r2SCAN predicts that an O atom (neighbours Zn at 1.92 Å (which has 3 O), In at 2.14 Å (5 O), Zn at 2.25 Å (4 O), In at 2.37 Å (3 O); 2.11 Å from the defect) at an O vacancy holding one H (charge -1; as H on metal; the missing O was bonded to 1 In, 1 Ga and 1 Zn; nearest metals Zn at 1.6 Å, Ga at 2.1 Å, In at 2.7 Å, In at 3.6 Å and In at 3.7 Å) in a-InGaZnO4 (low density, 5.24 g/cc) (remark: such values missed their lab check; a learned potential made the glass; metals trap two of the electrons, and in HSE06 such forms are almost never as stable as charge +1; includes a lasting rearrangement of the glass) has a C_Q(¹⁷O) of -3.00 MHz and a η (EFG) of 0.83.
LAK on r2SCAN geometries gives an O atom (bonded to 4 In; to 3 In without the defect; 2.76 Å from the defect) at interstitial H (charge -1; as H on metal; nearest metals In at 1.8 Å, In at 2.2 Å, In at 2.5 Å, In at 3.0 Å and In at 3.2 Å) in amorphous In-Ga-O with In:Ga = 2:1 (remark: such values missed their lab check; a learned potential made the glass; usually not the lowest form at this charge; includes a lasting rearrangement of the glass) a C_Q(¹⁷O) of 3.72 MHz.
r2SCAN with semicore states predicts that an O atom (bonded to 2 In, 1 Ga and 2 Zn at 1.96 to 2.50 Å) in amorphous InGaZnO_x (In/Ga/Zn molar ratio 4/2/3) (defect-free, quenched sample 6) (remark: such values missed their lab check; a learned potential made the glass) has a C_Q(¹⁷O) of -2.36 MHz.
LAK on r2SCAN geometries predicts that an O atom (bonded to 2 In and 2 Zn; 3.56 Å from the defect) at interstitial H (charge -1; as a hydroxyl; nearest metals In at 2.6 Å, In at 2.6 Å, Zn at 2.7 Å, Zn at 2.8 Å and Zn at 3.0 Å) in amorphous InGaZnO_x (In/Ga/Zn molar ratio 2/1/2) (remark: such values missed their lab check; a learned potential made the glass; it may ionize in a larger cell; metals trap two of the electrons, and in HSE06 such forms are almost never as stable as charge +1; includes a lasting rearrangement of the glass) has a C_Q(¹⁷O) of -3.34 MHz.
LAK on r2SCAN geometries gives an O atom (bonded to 2 In, 1 Ga and 1 Zn; 2.79 Å from the defect) at an O vacancy (charge 0; the missing O was bonded to 1 In, 1 Ga and 2 Zn; nearest metals Zn at 1.6 Å, In at 1.9 Å, Zn at 2.3 Å, Ga at 2.5 Å and Zn at 3.2 Å) in amorphous In-Ga-Zn oxide (In:Ga:Zn = 1:1:2) (remark: such values missed their lab check; a learned potential made the glass; it may ionize in a larger cell; includes a lasting rearrangement of the glass) a C_Q(¹⁷O) of -4.07 MHz.
HSE06 on r2SCAN geometries predicts that an O atom (bonded to 1 In and 3 Zn; 3.13 Å from the defect) at an O vacancy holding one H (charge -1; as H on metal; the missing O was bonded to 4 Zn; nearest metals Zn at 1.8 Å, Zn at 1.9 Å, Zn at 2.1 Å, Zn at 2.7 Å and Zn at 3.1 Å) in amorphous In-Zn-O with In:Zn = 1:5 (remark: such values missed their lab check; a learned potential made the glass; it may ionize in a larger cell; metals trap two of the electrons, and in HSE06 such forms are almost never as stable as charge +1) has a C_Q(¹⁷O) of -1.92 MHz.
r2SCAN with semicore states gives an O atom (bonded to 2 Ga and 1 Zn at 1.80 to 1.98 Å) in amorphous InGaZnO_x (In/Ga/Zn molar ratio 3/1/2) (defect-free, quenched sample 1) (remark: such values missed their lab check; a learned potential made the glass) a C_Q(¹⁷O) of -4.98 MHz.
r2SCAN with semicore states gives an O atom (bonded to 2 In and 1 Zn at 1.96 to 2.07 Å) in amorphous InGaZnO_x (In/Ga/Zn molar ratio 2/1/1) (defect-free, quenched sample 2) (remark: such values missed their lab check; a learned potential made the glass) a C_Q(¹⁷O) of 5.14 MHz.
LAK on r2SCAN geometries predicts that an O atom (bonded to 2 Ga and 1 Zn; 3.59 Å from the defect) at interstitial H (charge -1; as a hydroxyl; nearest metals Zn at 2.4 Å, Zn at 2.5 Å, Ga at 2.5 Å, Zn at 2.8 Å and In at 3.1 Å) in amorphous In-Ga-Zn oxide (In:Ga:Zn = 1:3:2) (remark: such values missed their lab check; a learned potential made the glass; metals trap two of the electrons, and in HSE06 such forms are almost never as stable as charge +1; includes a lasting rearrangement of the glass) has a C_Q(¹⁷O) of 4.40 MHz.
LAK on r2SCAN geometries predicts that an O atom (bonded to 1 In, 1 Ga and 1 Zn; 3.48 Å from the defect) at interstitial H (charge +1; as a hydroxyl; nearest metals Zn at 2.5 Å, Zn at 2.6 Å, Ga at 2.7 Å, In at 2.7 Å and In at 2.9 Å) in amorphous In-Ga-Zn oxide (In:Ga:Zn = 2:2:1) (remark: such values missed their lab check; a learned potential made the glass) has a C_Q(¹⁷O) of 5.34 MHz.
HSE06 on r2SCAN geometries predicts that an O atom (bonded to 3 In and 1 Zn; 3.64 Å from the defect) at an O vacancy (charge 0; the missing O was bonded to 2 In and 1 Zn; nearest metals In at 1.7 Å, In at 1.9 Å, Zn at 2.1 Å, In at 3.4 Å and In at 3.5 Å) in amorphous InGaZnO_x (In/Ga/Zn molar ratio 10/1/1) (remark: such values missed their lab check; a learned potential made the glass; it may ionize in a larger cell) has a C_Q(¹⁷O) of 2.08 MHz.
HSE06 on r2SCAN geometries predicts that an O atom (bonded to 4 In at 2.12 to 2.29 Å) in amorphous InGaZnO_x (In/Ga/Zn molar ratio 5/1/3) (defect-free, quenched sample 4) (remark: such values missed their lab check; a learned potential made the glass) has a C_Q(¹⁷O) of 4.31 MHz.